Formula; Space group; System; Theory; Remark; Result
Al4In3AgSr2; P-4m2; -; r2SCAN; -; "nearest neighbours (In–Al) 2.71 Å; nearest neighbours (Ag–Al) 2.74 Å; nearest neighbours (Sr–Al) 3.48 Å"
C13H8Cl4N2; P-1; -; r²SCAN+rVV10; -; "energy above hull 287 meV/atom; cohesive energy 5.01 eV/atom; density 1.63 g/cm³"
NiFeZrHf; F-43m; -; r²SCAN + SOC; -; "orbital moments (spins along a, Hf) -0.012 μB; orbital moments (spins along a, Zr) -0.016 μB; orbital moments (spins along a, Fe) 0.020 μB; orbital moments (spins along a, Ni) 0.038 μB"
C16H15N5O; P-1; -; r²SCAN+rVV10 shifted to the HSE06 gap; -; "onset of direct absorption at 1 per μm 3.72 eV; calculated onset above band gap 0.10 eV; onset of direct absorption at 10 per μm 4.68 eV; direct absorption at 589 nm 0.00 per μm; efficiency of an ideal solar cell 0.5 μm thick by direct absorption 0.4 %"
LiCaSbCl6; P-31c; 121Sb Mössbauer spectrum; r²SCAN+rVV10; -; "isomer shift against InSb (Sb) -10.84 mm/s; quadrupole coupling (Sb) 0.18 mm/s; field gradient Vzz (Sb) -0.41 ×10²¹ V/m²; field gradient's asymmetry (Sb) 0.00"
BiGa3; Pm-3m; -; r2SCAN; -; "field gradient Vzz (Ga) 0.95 ×10²¹ V/m²; field gradient's asymmetry (Ga) 0.00; quadrupole coupling size (Ga) 3.93 MHz; highest NQR line (Ga) 1.97 MHz; field gradient Vzz (Bi) 0.00 ×10²¹ V/m²"
TiCrO4; P2/c; -; r²SCAN+U; -; volume 9.8 Å³/atom
Zn5Cu2Ni5; C2/m; -; r2SCAN; -; "absorption of a small sphere in water (400 to 700 nm) 20 μm²/μm³; absorption of a small sphere in water (700 to 1350 nm) 4.7 μm²/μm³"
CuTm2B4O10; P21/c; -; r2SCAN; -; "net moment without 4f moments 1 μB per formula unit; magnetisation without 4f moments 0.078 T"
Cm2S3; Pnma; -; r2SCAN; -; "electrons per atom (filled shells, Cm 6d) 1.9; electrons per atom (filled shells, Cm 5f) 7.1; band centre from the valence band top (filled shells, Cm 5f) -2.58 eV; electrons per atom (filled shells, S 3p) 4.6; band centre from the valence band top (filled shells, S 3p) -2.28 eV"
Rh3Sc3Ge2As; P-62m; -; r2SCAN; -; "interband ε2 (3 eV) 18; interband ε2 (5 eV) 8.4"
TiAgZn; P4/nmm; -; r2SCAN; -; "colour CIELAB (L*) 84; colour CIELAB (a*) -2; colour CIELAB (b*) 9; colour CIELAB (C*) 9"
AgOF2; C2; -; r²SCAN+rVV10; -; "hole density of states mass 18 m_e; effective density of valence states at 300 K 1.9e+21 per cm³; distance to the next valence band of its spin 0.00 eV"
BaPt4Ge; C2/m; -; r2SCAN; -; "electrons per atom (filled shells, Ba 5p) 6.0; band centre from the Fermi level (filled shells, Ba 5p) -12.88 eV; electrons per atom (filled shells, Pt 5d) 9.1; band centre from the Fermi level (filled shells, Pt 5d) -3.00 eV; electrons per atom (filled shells, Ge 4s) 1.5; band centre from the Fermi level (filled shells, Ge 4s) -8.99 eV"
Al4AgMg; C2/m; -; r2SCAN; -; "mean Bader basin volume (Mg) 5.9 Å³; mean Bader basin volume (Ag) 23.1 Å³; mean Bader basin volume (Al) 18.4 Å³"
L10 PdMn; P4/mmm; -; r2SCAN; -; mean interband ε2 from 800 to 2500 nm 20
InNiCa; Pnma; -; r2SCAN; -; volume 21.2 Å³/atom
Ag5Sn; C2; -; r2SCAN; -; "unscreened plasma energy of free electrons 6.29 eV; least unscreened plasma energy over polarisations 6.22 eV; plasmonic quality −ε1/ε2 at 633 nm 1.3; sunlight absorbed by an opaque piece 22 %; daylight through a 10 nm film 27 %; width of hyperbolic range 0.00 eV"
C8H8CuN2O6; P21/c; -; r²SCAN+rVV10; -; "field gradient Vzz (N) -7.35 ×10²¹ V/m²; field gradient's asymmetry (N) 0.05; quadrupole coupling size (N) 3.63 MHz; highest NQR line (N) 2.77 MHz; field gradient Vzz (Cu) -15.7 ×10²¹ V/m²; field gradient's asymmetry (Cu) 0.37"
Al5RuHf; P4/mmm; -; r2SCAN; -; "electrons per atom (filled shells, Hf 5d) 3.4; band centre from the Fermi level (filled shells, Hf 5d) -2.74 eV; electrons per atom (filled shells, Ru 4d) 7.8; band centre from the Fermi level (filled shells, Ru 4d) -2.82 eV; electrons per atom (filled shells, Al 3p) 2.0; band centre from the Fermi level (filled shells, Al 3p) -3.81 eV"
MnMg5I12; C2/m; -; r²SCAN+U+rVV10; -; "mean Bader charge (Mg) 1.68 e; mean Bader charge (Mn) 1.22 e; mean Bader charge (I) -0.80 e"
HgZnNiF6; P-31c; -; r²SCAN+U shifted to the HSE06 gap; -; "refractive index at 589 nm (across c) 1.64; refractive index at 589 nm (along c) 1.63"
SrNa4As2; R-3m; -; r²SCAN+rVV10 shifted to the HSE06 gap; -; "refractive index at 589 nm (across c) 3.21; refractive index at 589 nm (along c) 3.29"
Nb2NdCs3O8; P-3m1; -; r2SCAN; -; "electron mass (in the ab plane) 0.74 m_e; electron mass (along c) 2.0 m_e"
BaAgBiCl6; P-31c; -; r²SCAN+rVV10; -; "energy above hull 90 meV/atom; cohesive energy 3.38 eV/atom; density 4.17 g/cm³; formation energy with spin-orbit coupling -1.578 eV/atom"
Y3Ni3Ga8; Cm; -; r2SCAN; -; volume 17.2 Å³/atom
AuPd6Mg5; Immm; -; r2SCAN; metallic, and in good metals electrons carry most of the heat; "bulk over shear modulus 2.46; longitudinal sound speed 4.60 km/s; transverse sound speed 2.36 km/s; mean sound speed 2.65 km/s; Debye temperature 315 K; minimum lattice thermal conductivity 0.83 W/(m K)"
VCs2Cl6; I4/mmm; -; r²SCAN+U+rVV10; -; "effective density of valence states at 300 K 1.6e+20 per cm³; distance to the next valence band of its spin 0.37 eV; distance to the valence top of the other spin 0.40 eV"
Sn2MnCl6; P42/mnm; -; r²SCAN+U+rVV10; -; "electrons per atom (filled shells, Mn 3d) 5.2; band centre from the valence band top (filled shells, Mn 3d) -3.54 eV; electrons per atom (filled shells, Sn 5s) 2.0; band centre from the valence band top (filled shells, Sn 5s) -4.80 eV; electrons per atom (filled shells, Sn 5p) 1.3; electrons per atom (filled shells, Cl 3p) 5.5"
In3Pd4La; R-3m; -; r2SCAN; -; "reflectance (450 nm) 39 %; reflectance (550 nm) 51 %; reflectance (633 nm) 68 %; reflectance (650 nm) 69 %"
Au2MnAl; P4/mmm; -; r2SCAN; -; states at Fermi level with spin-orbit coupling 0.28 per eV per atom
AuCoTe2; R-3m; -; r2SCAN; -; "mean Bader charge (Co) 0.20 e; mean Bader charge (Au) -0.17 e; mean Bader charge (Te) -0.01 e"